Simulation summary

When 3R-MoSe₂ (R3m, #160) (-2% biaxial strain in the (0001) plane) is calculated with LDA, the energy relative to the unstrained cell is 11.85 meV/atom and the mean in-plane stress, positive in tension is -4.918 GPa.
When GeBr₄ (P-43m, #215) (+3% biaxial strain in the (001) plane) is calculated with rev-vdW-DF2, the energy relative to the unstrained cell is 1.749 meV/atom and the mean in-plane stress, positive in tension is 0.275 GPa.
We ran MACE-MPA-0 (machine-learned potential) on Nb₂TiZrN₄ (C2/m, #12) (-1% uniaxial strain along [100]) and found that its energy relative to the unstrained cell is 0.591 meV/atom and its uniaxial stress, positive in tension is -1.692 GPa.
We ran PBE+D3 on AlIn₄As₅ (I-4m2, #119) (-2.4% uniaxial strain along [100]) and found that its energy relative to the unstrained cell is 3.861 meV/atom and its uniaxial stress, positive in tension is -1.880 GPa.
We ran MACE-MPA-0 (machine-learned potential) on K₃ClI₂ (P-3m1, #164) (+1.2% biaxial strain in the (11-20) plane) and found that its energy relative to the unstrained cell is 0.808 meV/atom and its mean in-plane stress, positive in tension is 0.259 GPa.
When SnGeGaSb₃Te₈ (Pm, #6) (+2.4% uniaxial strain along [010]) is calculated with LDA (remark: doubtful), the energy relative to the unstrained cell is 2.366 meV/atom.
We ran MACE-MPA-0 (machine-learned potential) on VO2(B) (C2/m) (-2% uniaxial strain along [100]) and found that its energy relative to the unstrained cell is 2.301 meV/atom and its uniaxial stress, positive in tension is -3.071 GPa.
We ran rigid-ion Morse (force field) on ZnMgO₂ (Pmmn, #59) (+1% biaxial strain in the (010) plane) and found that its energy relative to the unstrained cell is 1.854 meV/atom and its mean in-plane stress, positive in tension is 3.126 GPa.
We ran PBE on HfZr3O8 (P-4m2) (-4.5% biaxial strain in the (001) plane) and found that its energy relative to the unstrained cell is 84.78 meV/atom and its mean in-plane stress, positive in tension is -27.37 GPa.
When Al₂YLaO₆ (R32, #155) (+3.6% uniaxial strain along [11-20], other dimensions held) is calculated with PET-MAD-S 1.6+D3(BJ) (machine-learned potential) (remark: doubtful: the cells may differ in a second way, such as a distortion that only some of them made, so their differences needn't come from the stated change), the energy relative to the unstrained cell is 12.27 meV/atom.
We ran PET-MAD-S 1.6 (machine-learned potential) on GaAl₃O₆ (R-3, #148) (+1% biaxial strain in the (0001) plane) and found that its energy relative to the unstrained cell is 2.945 meV/atom and its mean in-plane stress, positive in tension is 5.273 GPa.
We ran CHGNet 0.3.0 (machine-learned potential) on V₃Zr₂N₅ (R-3m, #166) (-0.75% uniaxial strain along [0001]) and found that its energy relative to the unstrained cell is 0.304 meV/atom and its uniaxial stress, positive in tension is -1.201 GPa.